First-principles data

When A-type yttria (space group P-3m1) (+2% equibiaxial strain in (10-10)) is calculated with PBEsol, the energy difference ΔE with respect to the unstrained lattice is 4.162 meV per atom and the avg. in-plane stress (+ = tension) is 2.589 GPa.